Computed values

1. Ru(EtCp)2 adsorbed on a free monolayer of WS2, molecular adsorption, coverage 0.72 nm⁻²: rev-vdW-DF2//r2SCAN+rVV10 (remark: not checked against measurements) electronic adsorption energy ΔE_ads, exothermic negative -0.65 eV
2. non-crystalline HfO2 layer over a non-crystalline In2O3 underlayer, O atom (bonded to 4 In at 2.16 to 2.27 Å; 2.8 Å from the defect's centre; 4.8 Å into the amorphous In2O3 from the interface) at an O vacancy with added 2 F (charge 0; 5.5 Å into the amorphous In2O3 from the interface) in a stack: HSE06 ΔSCF (remark: atoms' shifts narrowly missed their lab check; one small model of the interface; includes a wider rearrangement of the stack) defect-induced shift in the O 1s binding energy of the same atom 0.23 eV
3. Pb2ZrTiO6 (lead zirconate titanate 50/50) (R3m), substitutional Bi impurity at the Zr site (BiZr): r2SCAN meta-GGA (remark: this charge state isn't settled) Bader charge on Bi for defect charge state q = +1 2.65 e, Bader charge on Bi for defect charge state q = -1 2.00 e
4. ferroelectric lithium metatantalate (R3c), substitutional Pd impurity at the Ta site (PdTa): r2SCAN with HSE06 band edges (remark: a charge may not be stable; such peaks were too low in GaN) emission peak energy for radiative hole capture in charge state -2 2.23 eV
5. gas-phase dissociation CrCp(OH)⁻ → CrCp + OH⁻: ωB97M-V//ωB97X-D3(BJ) (remark: not checked against measurements) dissociation energy D_0 3.27 eV
6. BP (F-43m), (111) surface, 18.3 Å slab, cut between atomic planes 1.96 Å apart, with B outermost on one side and P on the other, reconstructed in a cell of 3.21 × 5.55 Å, on the side cut with B outermost, for the P atom 0.91 Å below the outermost atom: r2SCAN meta-GGA (remark: may depend on the slab's thickness) q_Bader -0.64 e, shortest phosphorus-boron distance 1.912 angstrom
7. SiH(NMe2)3 adsorbed on GaN(0001), with NH2 on three in four of the top Ga atoms and NH3 on the rest, molecular adsorption, coverage 0.95 nm⁻²: RPBE-D3//r2SCAN+rVV10 (remark: not checked against measurements; the slab has an unscreened polarization field) electronic adsorption energy ΔE_ads, exothermic negative -0.60 eV
8. arsenic-substituted Al0.75Sc0.25N in the layered hexagonal structure held planar, with 8.33% of anion sites occupied by As, cell and ions relaxed to zero stress, single Al36Sc12N44As4 SQS cell: r2SCAN meta-GGA (remark: not checked against measurements) ΔE relative to wurtzite 242.1 meV per formula unit
9. TaI5(ads) → TaI4(ads) + I(ads) on Al-terminated Al3Ta(110), CH3-precovered at 7.2 nm⁻², supercell area of 1.4 nm²: r2SCAN+rVV10//rev-vdW-DF2 (remark: the same calculation in rev-vdW-DF2 missed its lab check on clean surfaces' barriers; the layer has a lower arrangement that the search missed; the layer rearranges into a higher form than its reference, and a lower one may exist; only an estimate, as no saddle converged; it binds differently on the clean surface) coverage-induced shift of the transition-state energy from its clean-surface value, both relative to the gas phase 1.94 eV
10. α-cristobalite SiO2(101) at a hydroxyl coverage of 4.9 nm⁻² (one OH per silanol Si), reaction O-SiH3* + iPrOH → O-SiH2(OiPr)* + H2 (co-reactant's ligand exchange; following O-H* + SiH3(NiPr2) → O-SiH3* + HNiPr2; the grafted Si is bonded to one O of the surface), cell area 1.63 nm²: HSE06-D3(BJ)//r2SCAN+rVV10 E_LUMO of the reacted slab vs. vacuum (any gas-phase product removed) -1.02 eV
11. one additional Cl atom incorporated in an amorphous Ta4N5 matrix, mean over sampled cells, zero-point vibrations neglected: r2SCAN meta-GGA (remark: not checked against measurements; a most stable site has a host atom moved to another place, and a lower one may have been missed; a cell of the glass isn't fully settled; a learned potential made the glass) incorporation energy per atom at the most stable site (Cl2 gas reference) -1.15 eV
12. cubic aluminium arsenide, vacancy-Si pair (VAs–SiAl), charge 0, atom: Al with 3 As at 2.47 to 2.52 Å, 2.1 Å from the defect: HSE06 ΔSCF on r2SCAN geometries (remark: such values missed their lab check, which had only other elements; one k-point can split like atoms by about 0.3 eV) Al 2p core-electron binding energy shift (ΔCEBE) relative to the pristine lattice 0.13 eV
13. Ni2Al3 (P-3m1), Mg migration by the vacancy mechanism, on Al's site, paired with a vacancy of Al: RPBE on r2SCAN geometries (remark: the same calculation in r2SCAN missed its lab check; an upper bound) E_a for diffusion at constant c_v 0.65 eV
14. silicon dangling bond bonded to three C with N substituted for the silicon atom, near the interface of Al2O3 on 4H-SiC(0001), 0.9 Å inside 4H-SiC from interface 1, Al2O3/4H-SiC on the (0001) Si face: TASK (remark: one site in one model; one charge is only metastable; the same calculation in HSE06 missed its lab check) thermodynamic charge-state transition energy (+2/+1) measured from the valence band top of 4H-SiC -0.44 eV
15. monoclinic gallium sesquioxide, substitutional Rh impurity at the Ga site (RhGa), octahedral Ga position, charge q = 0, defect density 1e20 cm⁻³: PBEsol (partly with r2SCAN force constants) + T-matrix and Boltzmann transport (remark: the same calculation in r2SCAN missed its lab check; the longest shear waves are probably too slow) average phonon-defect scattering rate at 1 THz 0.12 ns⁻¹
16. bare Al(111), ordered monolayer of the carboxylic acid C12H22O2 (R-COOH → RCOO* + ½ H2, R = undec-10-enyl), 4.84 molecules per nm², 1 per cell: r2SCAN+rVV10 on rev-vdW-DF2 geometries (remark: this kind of calculation missed its lab check; such changes were mostly too negative; a thicker slab binds a little more weakly) ΔWF upon coating -1.53 eV
17. bixbyite diindium trioxide, H-N pair (H_i–N_O), μ_tot(q = +2) = 0 μB, μ_tot(q = +1) = 1 μB, q = +2 in a metastable atomic configuration: HSE06 hybrid DFT (remark: one charge is never the lowest (negative U); a lower electronic state was found; one vibration describes it poorly; from an extrapolated curve; such barriers missed their lab check, and real ones can be far lower) electron capture barrier E_b (classical, CCD, initial charge state q = +2) 0.50 eV, nonradiative electron capture barrier in the Marcus approximation, charge state +2 before capture 0.15 eV
18. amorphous In-Ga-Zn oxide (In:Ga:Zn = 4:1:1), O atom (bonded to 2 In and 2 Ga; 2.88 Å from the defect) at interstitial H (charge +1; as a hydroxyl; nearest metals In at 2.5 Å, In at 2.6 Å, In at 2.6 Å, In at 2.7 Å and Ga at 2.8 Å): HSE06 on r2SCAN geometries (remark: such values missed their lab check; a learned potential made the glass) ¹⁷O QCC (C_Q) 1.15 MHz
19. iridium thermal ALD on the Ir(111) surface by alternating Ir(CH2CHCH2)3 and HCHO pulses, doses: 10 Pa for 2 s then 100 Pa for 10 s, with 5 s purges: a mean-field microkinetic model on rev-vdW-DF2 (worse than guessing on published processes) (remark: this model missed its lab check; the precursor already loosens a ligand as it lands; the model has no sink for the precursor's carbon, so any that stays limits growth; self-limited growth, with solid C favoured) net GPC (Ir, 200 °C) 0.56 atoms/nm²
20. diamond cubic Si (Fd-3m), Se on Si's site next to Te on Si's site, charge 0, atom: Se with 3 Si at 2.43 Å, part of the defect: HSE06 ΔSCF on r2SCAN geometries (remark: such values missed their lab check, which had only other elements; one k-point can split like atoms by about 0.3 eV; less sure, as charge may have moved towards the hole) Se 3d XPS chemical shift vs. Se on the Si site (q = 0) -0.90 eV
21. Al(CH3)3* on Al-precovered Ru(10-15), 5.9 Al nm⁻², supercell area of 1.35 nm²: rev-vdW-DF2 (remark: an adsorbed state may be short-lived; it may split as it lands) net Bader charge of the adsorbate -0.01 e, ΔWF on adsorption -0.32 eV, upper end of the adsorbate's harmonic vibrational spectrum 3011 cm^-1
22. fluorinated (-111) surface of monoclinic HfO2 with 18.3 F atoms per nm², etch step *HfF4 + *O + HF(g) + HF(g) → *HfF4-F + *O-H + HF(g) (HF splitting its H-F bond over HfF4 and O, with a second HF as the proton's relay), starting geometry around one Hf atom: Hf-O bonds of 1.96, 1.98, 2.22 Å, Hf-F bonds of 2.01, 2.05, 2.14, 2.34 Å, in a cell of 1.31 nm²: HSE06-D3(BJ)//r2SCAN+rVV10 (remark: not checked against measurements; the surface is metastable, as it has a lower form) initial-state coadsorption energy E_coads for both molecules (negative values indicate binding) -1.15 eV, energy change of reaction, separated reactants to products after desorption 0.65 eV
23. Rh(111) with no preadsorbed species, band of the umbrella of CH3 bonded to Al (one mode per cell) at the reacting site before the step Cl* + AlMe2* → AlMe2Cl (earlier: AlMe2Cl monomer dissociates at its bond to Cl), 1.0 nm² surface cell: r2SCAN+rVV10 (remark: such values missed their lab check in r2SCAN+rVV10) ν̃_harm 1183 cm^-1, ν̃_harm with H replaced by ²H 930 cm^-1
24. otherwise H-terminated Ge(110), band of the wag of H bonded to B and Ge (mixed with the rock of BH2 bonded to two Ge; twist of BH2 bonded to two Ge; one mode per cell) at the reacting site after the step B2H6(g) → BH3* + BH3(g) (at two bonded surface atoms (bare Ge and bare Ge)), 1.4 nm² surface cell: rev-vdW-DF2 (remark: not checked against measurements; the product may have lower forms) out-of-plane IR intensity per cell 0.2 km/mol
25. NbAl3 (niobium trialuminide) (I4/mmm), Mo diffusing by the vacancy mechanism, initial Mo substitution on the Al sublattice with an Al vacancy, most stable pair places Mo on a Nb site, chemical-potential bounds set by the pure elements or zero vacancy formation energy, no other compounds considered: RPBE on r2SCAN geometries (remark: the same calculation in r2SCAN missed its lab check; an upper bound; diffusion in real samples may be far faster) Nb-rich activation energy for diffusion via equilibrium vacancies 2.16 eV, Al-rich activation energy for diffusion via equilibrium vacancies 2.72 eV
26. reaction SiH(SiH3)2-SiH3 + OH⁻ (Si-Si cleavage, aqueous, Si cluster model), associative pathway, 6 additional explicit waters, etchant concentration 1 mol/L: ωB97M-V/SMD//B3LYP-D4 (remark: this method missed its lab check) ΔG of the product complex vs. separated reactants (25 °C) -61.2 kJ mol⁻¹
27. wurtzite aluminium nitride, Mg-Hf pair (MgAl–HfAl), charge -1, spin 1/2, about Cs symmetry, nucleus: Hf with 5 N at 2.04 to 2.92 Å, part of the defect and with the most spin: HSE06 hybrid DFT (remark: hardly checked against measurements for such a metal; the orbital term is left out, and may be large; the isotropic part lacks core polarization) smallest-magnitude principal value of the ¹⁷⁷Hf hyperfine tensor 62.7 MHz, ¹⁷⁷Hf A-tensor eigenvalue of intermediate magnitude 66.5 MHz, largest-magnitude principal value of the ¹⁷⁷Hf hyperfine tensor 139 MHz
28. MoSe2 (P63/mmc), cleavage on the (0001) plane, 2H polytype, cut between atomic planes 3.24 Å apart, with Se outermost on both sides: r2SCAN+rVV10 unrelaxed E_sep (opening δ = 0.15 Å) 0.007 J m⁻², unrelaxed E_sep (opening δ = 0.3 Å) 0.024 J m⁻², unrelaxed E_sep (opening δ = 0.45 Å) 0.047 J m⁻², unrelaxed E_sep (opening δ = 0.6 Å) 0.071 J m⁻², unrelaxed E_sep (opening δ = 0.67 Å) 0.083 J m⁻², unrelaxed E_sep (opening δ = 0.8 Å) 0.105 J m⁻²
29. AlH2(acac) on Co(0001), acac: acetylacetonate: r2SCAN+rVV10//rev-vdW-DF2 (remark: the same calculation in rev-vdW-DF2 missed its lab check; some starts fell apart, so it may be short-lived) adsorbate binding energy (negative = attractive) -2.02 eV, formation energy referenced to solid Al and gas-phase CH4, H2O and H2 2.91 eV
30. bare (111)-oriented copper surface, C atom (bonded to N and 3 C; one of 2 alike) of intact adsorbed W(NtBu)2(NMe2)2, adsorbate coverage of 0.67 per nm²: r2SCAN ΔSCF on r2SCAN+rVV10 geometries (remark: not checked against measurements) core-level C 1s binding-energy shift (relative to C bonded to N and 3 C in gaseous W(NtBu)2(NMe2)2, after adding the adsorbate-free surface's work function) 0.11 eV, initial-state part of the C 1s shift (relative to C bonded to N and 3 C in gaseous W(NtBu)2(NMe2)2, after adding the adsorbate-free surface's work function) 1.68 eV, final-state (screening) part of the C 1s shift (relative to C bonded to N and 3 C in gaseous W(NtBu)2(NMe2)2, after adding the adsorbate-free surface's work function) -1.57 eV
31. Pt2Si (diplatinum silicide) (I4/mmm), fully relaxed (011)[11-1] shear deformation: DFT (PBEsol) (remark: not checked against measurements; the crystal gives way abruptly) critical engineering shear strain at the stress peak 5.2 %
32. GaAl3P4 (P-43m), Ir on Al's site, an ordered alloy: DD-RSH-CAM ZPL position for electron capture by a center of charge +1 1.48 eV, lattice relaxation energy for electron capture by the +1 charge state 0.20 eV, mean phonon energy of the q → q − 1 electron-capture transition with q = +1 35 meV, Huang–Rhys factor S (lower bound, electron capture, q = +1) 5.6, classical barrier for nonradiative electron capture in the +1 charge state 2.12 eV, peak photon energy emitted if electron capture by the +1 charge state is radiative 1.29 eV